{"compound": "SnGeSi4", "space_group": "R-3m", "method": "DFT-r2SCAN", "volume [Å³ per atom]": 22.8}
{"compound": "Li2MgTiO4", "space_group": "Pc", "method": "DFT-r2SCAN", "hydrostatic piezoelectric coefficient [pC/N]": 9.7, "largest piezoelectric shear coefficient [pC/N]": 35.5, "largest coupling of a shear thickness vibration [%]": 28.5}